Calculated properties

W (110), bare, reaction Hf(NMe2)4 → Hf(NMe2)3* + NMe2* (Hf(NMe2)4 = tetrakis(dimethylamido)hafnium) at a full inhibitor layer of 1,3-dimethylimidazol-2-ylidene (bound by IMe → C5H7N2* + ½ H2; 3.4 per nm²), less one molecule per cell,, A = 1.48 nm² per cell / r2SCAN+rVV10 / Bader charge of the reacting W atom at the transition state 0.07 e / Bader charge of the reacting Hf atom at the transition state 2.34 e / Bader charge of the reacting N atom at the transition state -1.20 e